Formula	Case	Method	Remark	Result
W(110) (clean surface)	reaction HfCp(NMe2)3 → C11H22HfN3* + H* (by C-H scission; HfCp(NMe2)3 = (cyclopentadienyl)tris(dimethylamido)hafnium) at a full inhibitor layer of butylamine (bound by BuNH2 → C4H10N* + ½ H2; 6.1 per nm²), 1.48 nm² cell	r2SCAN+rVV10	not checked against measurements; from a constrained structure, not a true saddle; the inhibitors move aside, over an unknown barrier	transition-state energy (relative to the separated reactants) 7.13 eV; activation barrier (from the adsorbed state) 7.75 eV; shift of the transition-state energy by the inhibitor (inhibited less uninhibited surface, each at its best site) 10.34 eV
SiO2 in the amorphous state	reaction Si-O + H2 → Si-H + H-O of one molecule with one Si-O bond, lowest found in a search over such bonds	rev-vdW-DF2 on r2SCAN+rVV10 geometries	barely checked against measurements; a learned potential made the glass; probably about 0.2 eV too low, to judge by coupled cluster on molecules	transition-state energy (relative to the free gas and the empty glass) 1.98 eV
Ru(0001) (clean surface)	reaction [C2H5S]* + Ru(EtCp)2 → EtCp* + [C2H5S]Ru(EtCp) (Ru(EtCp)2 = bis(ethylcyclopentadienyl)ruthenium) at a full inhibitor layer of diethyl disulfide (bound by Et2S2 → 2 C2H5S*; 2.5 per nm²), 1.57 nm² cell	r2SCAN+rVV10	not checked against measurements; from a constrained structure, not a true saddle	transition-state energy (relative to the separated reactants) 3.52 eV; activation barrier (from the adsorbed state) 4.13 eV
clean TiN(100) surface	reaction Hf(NMe2)4 → C8H23HfN4* + H* (by C-H scission, on the surface's metal atoms; Hf(NMe2)4 = tetrakis(dimethylamido)hafnium) at a full inhibitor layer of butylphosphonic acid (bound by BuPO3H2 → PC4H10O3* + ½ H2; 5.6 per nm²), less one molecule per cell,, 1.78 nm² cell	r2SCAN+rVV10	not checked against measurements; from a constrained structure, not a true saddle	transition-state energy (relative to the separated reactants) 3.01 eV; activation barrier (from the adsorbed state) 3.60 eV; shift of the transition-state energy by the inhibitor (inhibited less uninhibited surface, each at its best site) 5.07 eV
CaMgSi2O6 in the amorphous state	reaction Si-O + H2O → Si-OH + H-O of one molecule with one Si-O bond, at one 1.59 Å bond picked as typical, with the attacked Si bonded to 4 O, and the leaving O to 1 Si and 2 Ca at angles of 129° and 130° to the bond	r2SCAN+rVV10	barely checked against measurements; a learned potential made the glass; other bonds change too; probably about 0.2 eV too low, to judge by coupled cluster on molecules; the search is unsure in glasses with a metal; the highest of 2 saddles; the attacked bond doesn't fully break; a higher saddle may lie on the way	transition-state energy (relative to the free gas and the empty glass) 0.86 eV
Cu(111) (clean surface)	reaction [C6H13S]* + HfCl4 → Cl* + [C6H13S]HfCl3 at a full inhibitor layer of hexanethiol (bound by HexSH → C6H13S* + ½ H2; 6.1 per nm²), 1.48 nm² cell	optB88-vdW//r2SCAN+rVV10	not checked against measurements; from a constrained structure, not a true saddle	transition-state energy (relative to the separated reactants) 3.36 eV; activation barrier (from the adsorbed state) 3.75 eV
a-Al2O3 (7.2 OH/nm²)	reaction O-[C6H15Si]* + MoCl5 → O-MoCl4* + [C6H15Si]Cl at a full inhibitor layer of butyl(dimethylamino)dimethylsilane (bound by SiMe2(nBu)(NMe2) + H* → SiC6H15* + C2H7N; 2.7 per nm²), 1.11 nm² cell	HSE06-D3(BJ)//r2SCAN+rVV10	not checked against measurements; an unconfirmed saddle; one patch of a glass that a learned potential made; the slab has a lower form	transition-state energy (relative to the separated reactants) 1.01 eV; activation barrier (from the adsorbed state) 1.73 eV
clean amorphous HfO2	reaction MoO2Cl2 → MoO2Cl* + Cl* at a full inhibitor layer of butanethiol (bound by BuSH → C4H9S* + H*; 0.8 per nm²), 1.19 nm² cell	rev-vdW-DF2//r2SCAN+rVV10	not checked against measurements; an unconfirmed saddle; one patch of a glass that a learned potential made	transition-state energy (relative to the separated reactants) -1.10 eV; activation barrier (from the adsorbed state) 0.99 eV